Calculated properties

## CaY2HfSe6 (space group Fdd2)
r²SCAN+rVV10 results
surface selenium vacancy formation energy: 3.92 eV

## CaY2Th2Se8 (space group R-3m), element: Se
r²SCAN+rVV10 results
surface selenium vacancy formation energy: 4.69 eV